First-principles data

With ωB97M-V//PBE0-D3(BJ), we obtain for the gas-phase reaction SnMe3(vinyl) → SnMe3 + vinyl (remark: not checked against measurements) a bond dissociation energy at 298 K (as an enthalpy) of 323.7 kJ/mol, a free energy change ΔG for the reaction at 298 K, 1 bar of 273 kJ/mol, a free energy change ΔG for the reaction at 500 K, 1 bar of 238 kJ/mol and a free energy change ΔG for the reaction at 700 K, 1 bar of 203 kJ/mol.
Calculations on the gas-phase reaction Si(NEtMe)(OMe)3 → Si(OMe)3 + NEtMe with r2SCAN-D4//PBE0-D3(BJ) (remark: not checked against measurements) yield a bond dissociation energy at 298 K (as an enthalpy) of 387.9 kJ/mol.
With ωB97M(2)//PBE0-D3(BJ), we obtain for the gas-phase reaction MgCpEt → MgCp + Et (remark: not checked against measurements) a bond dissociation energy at 298 K (as an enthalpy) of 235.7 kJ/mol.
Calculations on the gas-phase reaction GaH3(PH3) → GaH3 + PH3 with r2SCAN-D4//PBE0-D3(BJ) (remark: this method missed its lab check) yield a bond dissociation energy at 298 K (as an enthalpy) of 57.6 kJ/mol.
With CCSD(T)//PBE0-D3(BJ), we obtain for the gas-phase reaction Si(iPr)Cl3 → SiCl3 + iPr a bond dissociation energy at 298 K (as an enthalpy) of 370.6 kJ/mol.
With r2SCAN-D4//PBE0-D3(BJ), we obtain for the gas-phase reaction NHCl2 → NCl2 + H (remark: not checked against measurements) a bond dissociation energy at 298 K (as an enthalpy) of 305.6 kJ/mol.
With PBE0-D3(BJ), we obtain for the gas-phase reaction SbCl2(NCO) → SbCl2 + NCO (remark: not checked against measurements) a bond dissociation energy at 298 K (as an enthalpy) of 322.9 kJ/mol and an entropy of reaction at 298 K and 1 bar of 158 J/(mol K).
Calculations on the gas-phase reaction Ag(acac) → Ag + acac (acac: acetylacetonato) with CCSD(T)//PBE0-D3(BJ) (remark: not checked against measurements) yield a bond dissociation energy at 298 K (as an enthalpy) of 233.9 kJ/mol.
With PBE0-D3(BJ), we obtain for the gas-phase reaction Si(OMe)3(O2CH) → Si(OMe)3 + O2CH (remark: not checked against measurements) a bond dissociation energy at 298 K (as an enthalpy) of 499.9 kJ/mol and an entropy of reaction at 298 K and 1 bar of 180 J/(mol K).
With ωB97M-V//PBE0-D3(BJ), we obtain for the gas-phase reaction SiMe3(GeH3) → SiMe3 + GeH3 a bond dissociation energy at 298 K (as an enthalpy) of 316.5 kJ/mol, a free energy change ΔG for the reaction at 298 K, 1 bar of 268 kJ/mol, a free energy change ΔG for the reaction at 500 K, 1 bar of 234 kJ/mol and a free energy change ΔG for the reaction at 700 K, 1 bar of 201 kJ/mol.
With PBE0-D3(BJ), we obtain for the gas-phase reaction GaBr3(OMe2) → GaBr3 + Me2O (remark: this method missed its lab check) a bond dissociation energy at 298 K (as an enthalpy) of 87.2 kJ/mol and an entropy of reaction at 298 K and 1 bar of 153 J/(mol K).
With ωB97M-V//PBE0-D3(BJ), we obtain for the gas-phase reaction NBr → N + Br (remark: not checked against measurements) a bond dissociation energy at 298 K (as an enthalpy) of 206.4 kJ/mol, a free energy change ΔG for the reaction at 298 K, 1 bar of 179 kJ/mol, a free energy change ΔG for the reaction at 500 K, 1 bar of 159 kJ/mol and a free energy change ΔG for the reaction at 700 K, 1 bar of 140 kJ/mol.
With r2SCAN-D4//PBE0-D3(BJ), we obtain for the gas-phase reaction GaF(OH)2 → GaF(OH) + OH (remark: not checked against measurements) a bond dissociation energy at 298 K (as an enthalpy) of 402.6 kJ/mol.
With ωB97M(2)//PBE0-D3(BJ), we obtain for the gas-phase reaction Ta(NEt)(NEt2)3 → Ta(NEt)(NEt2)2 + NEt2 (remark: not checked against measurements) a bond dissociation energy at 298 K (as an enthalpy) of 390.4 kJ/mol.
Calculations on the gas-phase reaction Lu(OtBu)3 → Lu(OtBu)2 + OtBu with r2SCAN-D4//PBE0-D3(BJ) (remark: not checked against measurements) yield a bond dissociation energy at 298 K (as an enthalpy) of 430.2 kJ/mol.
With ωB97M(2)//PBE0-D3(BJ), we obtain for the gas-phase reaction MgCp2(CO) → MgCp2 + CO (remark: not checked against measurements; a ligand is only loosely held) a bond dissociation energy at 298 K (as an enthalpy) of 4.8 kJ/mol.
Calculations on the gas-phase reaction Ti(iPr)(OMe)3 → Ti(OMe)3 + iPr with ωB97M(2)//PBE0-D3(BJ) yield a bond dissociation energy at 298 K (as an enthalpy) of 213.9 kJ/mol.
Calculations on the gas-phase reaction Si(NMe2)3(NEtMe) → Si(NMe2)2(NEtMe) + NMe2 with r2SCAN-D4//PBE0-D3(BJ) (remark: not checked against measurements) yield a bond dissociation energy at 298 K (as an enthalpy) of 374.3 kJ/mol.
Calculations on the gas-phase reaction GaH2F → GaH2 + F with PBE0-D3(BJ) (remark: not checked against measurements) yield a bond dissociation energy at 298 K (as an enthalpy) of 538.4 kJ/mol and an entropy of reaction at 298 K and 1 bar of 131 J/(mol K).
With PBE0-D3(BJ), we obtain for the gas-phase reaction BiMe2(tBu) → BiMe2 + tBu (remark: not checked against measurements) a bond dissociation energy at 298 K (as an enthalpy) of 171.0 kJ/mol and an entropy of reaction at 298 K and 1 bar of 193 J/(mol K).
Calculations on the gas-phase reaction AsMe2(OtBu) → AsMe2 + OtBu with ωB97M(2)//PBE0-D3(BJ) (remark: not checked against measurements) yield a bond dissociation energy at 298 K (as an enthalpy) of 314.2 kJ/mol.
With ωB97M-V//PBE0-D3(BJ), we obtain for the gas-phase reaction CoI2 → CoI + I (remark: unsure, as CCSD(T) disagrees; spin-orbit coupling is treated only roughly) a bond dissociation energy at 298 K (as an enthalpy) of 261.8 kJ/mol, a free energy change ΔG for the reaction at 298 K, 1 bar of 226 kJ/mol, a free energy change ΔG for the reaction at 500 K, 1 bar of 199 kJ/mol and a free energy change ΔG for the reaction at 700 K, 1 bar of 173 kJ/mol.
Calculations on the gas-phase reaction GeCl2(OMe2) → GeCl2 + Me2O with PBE0-D3(BJ) (remark: not checked against measurements) yield a bond dissociation energy at 298 K (as an enthalpy) of 61.7 kJ/mol and an entropy of reaction at 298 K and 1 bar of 147 J/(mol K).
With PBE0-D3(BJ), we obtain for the gas-phase reaction TiCpCl3 → TiCpCl2 + Cl a bond dissociation energy at 298 K (as an enthalpy) of 345.1 kJ/mol and an entropy of reaction at 298 K and 1 bar of 163 J/(mol K).